Calculated properties

ordered Ga₀.₅Al₀.₅N (R3m, No. 160), at 1.5 GPa by PBEsol+SOC => directionally averaged hole effective mass (harmonic mean) 0.509 mₑ
ordered Ge₀.₅Si₀.₅C (P4̄m2, No. 115), uniaxially strained by -1% along [001] by revPBE+D3(BJ) => directionally averaged hole effective mass (harmonic mean) 0.429 mₑ
AlB₂N₂P (I4̄m2, No. 119), -1.2% (001) biaxial strain by PBE => directionally averaged hole effective mass (harmonic mean) 0.379 mₑ, strain energy 3.677 meV/atom, average in-plane normal stress (+ tensile, − compressive) -5.049 GPa
zinc-blende InP (F-43m), at 2 GPa by PBEsol => directionally averaged hole effective mass (harmonic mean) 0.131 mₑ; vs experiment: InP (F-43m) at ambient pressure: hole mass = 0.6 m_e (300 K)
MgO (Fm-3m) by LAK => directionally averaged hole effective mass (harmonic mean) 0.915 mₑ
boron nitride (BN) (P6̄m2, No. 187), -1.5% (0001) biaxial strain by r2SCAN (remark: doubtful) => directionally averaged hole effective mass (harmonic mean) 0.928 mₑ
AlBN₂ (P4̄m2, No. 115) by PBEsol (remark: doubtful) => directionally averaged hole effective mass (harmonic mean) 0.877 mₑ
rock-salt silver monochloride, at 4 GPa by r2SCAN => directionally averaged hole effective mass (harmonic mean) 0.651 mₑ
NaCl-type barium monotelluride, +1% (110) biaxial strain by mBJ => directionally averaged hole effective mass (harmonic mean) 0.484 mₑ
rock-salt MgS (Fm-3m) by PBE => directionally averaged hole effective mass (harmonic mean) 0.498 mₑ
rock-salt calcium monoselenide (Fm3̄m, No. 225) by WC => directionally averaged hole effective mass (harmonic mean) 0.379 mₑ
ScAl2N3 (I-4m2) by PW91 (remark: doubtful) => directionally averaged hole effective mass (harmonic mean) 1.782 mₑ
ZnBeS₂ (P3m1, No. 156), uniaxially strained by -2% along [0001] by rSCAN => directionally averaged hole effective mass (harmonic mean) 0.596 mₑ, strain energy 3.985 meV/atom, σ_uniaxial (tensile > 0) -3.646 GPa
Na2In2Se3S (Cm) by PBEsol (remark: doubtful) => directionally averaged hole effective mass (harmonic mean) 0.633 mₑ
NaNCO (R3m, No. 160) by mBJ => directionally averaged hole effective mass (harmonic mean) 3.247 mₑ
AlSrSiH (P3m1, No. 156) by LDA => directionally averaged hole effective mass (harmonic mean) 0.420 mₑ
Ga₂InP₃ (I4̄m2, No. 119) by PBEsol => directionally averaged hole effective mass (harmonic mean) 0.180 mₑ
beryllium tungstate (BeWO₄) (F4̄3m, No. 216) by PBEsol (remark: doubtful) => directionally averaged hole effective mass (harmonic mean) 2.251 mₑ
disodium telluride (Na₂Te) (Fm3̄m, No. 225), at 2 GPa by r2SCAN+D3(BJ) (remark: doubtful) => directionally averaged hole effective mass (harmonic mean) 0.707 mₑ
zinc-blende GaP (F-43m), -2.25% biaxial strain in the (001) plane by PBEsol => directionally averaged hole effective mass (harmonic mean) 0.212 mₑ, strain energy 9.774 meV/atom, average in-plane normal stress (+ tensile, − compressive) -3.447 GPa; vs experiment: unstrained GaP (F-43m): hole mass = 0.5 m_e (mean value)
rhombohedral perovskite potassium metaniobate by PBEsol (remark: doubtful) => directionally averaged hole effective mass (harmonic mean) 1.586 mₑ
antifluorite Na2S (Fm-3m) by PBEsol (remark: doubtful) => directionally averaged hole effective mass (harmonic mean) 0.940 mₑ
AlBP₂ (P3m1, No. 156) by PBE => directionally averaged hole effective mass (harmonic mean) 0.410 mₑ
rock-salt ZnO (Fm-3m) by WC => directionally averaged hole effective mass (harmonic mean) 0.761 mₑ; vs experiment: ZnO (wurtzite, P63mc): hole mass = 0.59 m_e (single value)
rock-salt caesium fluoride, at 2 GPa by GLLB-SC => directionally averaged hole effective mass (harmonic mean) 1.818 mₑ
Ca₄S₃O (Pm3̄m, No. 221) by revPBE+D3(BJ) => directionally averaged hole effective mass (harmonic mean) 0.784 mₑ, Voigt–Reuss–Hill shear modulus 47.77 GPa, modulus of elasticity (Hill average) 115.7 GPa, Voigt-Reuss-Hill Poisson ratio ν_VRH 0.211, vL (polycrystal) 6.853 km s⁻¹, speed of sound (shear waves, polycrystal) 4.146 km s⁻¹
ZnMgSSe (P3m1, No. 156), at 1.5 GPa by MS2 => directionally averaged hole effective mass (harmonic mean) 0.578 mₑ
gamma-copper monoiodide (F4̄3m, No. 216) by PBEsol => directionally averaged hole effective mass (harmonic mean) 0.370 mₑ, Voigt–Reuss–Hill shear modulus 16.57 GPa, modulus of elasticity (Hill average) 44.71 GPa, single-crystal elastic constant C11 62.02 GPa, single-crystal elastic constant C12 42.95 GPa, single-crystal elastic constant C44 24.00 GPa; vs experiment: hole mass = 1.4 m_e (γ), C11 = 45.1 GPa (sphalerite), C12 = 30.7 GPa (sphalerite), C44 = 18.2 GPa (sphalerite)
ordered Sc₀.₅In₀.₅N (P4̄m2, No. 115), (001) plane strained biaxially by +1%, remaining dimensions unchanged by PBEsol => directionally averaged hole effective mass (harmonic mean) 1.143 mₑ, strain energy 2.498 meV/atom, average in-plane normal stress (+ tensile, − compressive) 2.969 GPa
zinc-blende Si₀.₅Ge₀.₅ by WC => directionally averaged hole effective mass (harmonic mean) 0.146 mₑ
CdZnS2 (P-4m2) by PBE => directionally averaged hole effective mass (harmonic mean) 0.327 mₑ
AlGa₂P₂N (I4̄m2, No. 119) by LDA => directionally averaged hole effective mass (harmonic mean) 0.261 mₑ, Voigt–Reuss–Hill shear modulus 57.46 GPa, modulus of elasticity (Hill average) 147.8 GPa, single-crystal elastic constant C11 209.6 GPa, single-crystal elastic constant C12 50.13 GPa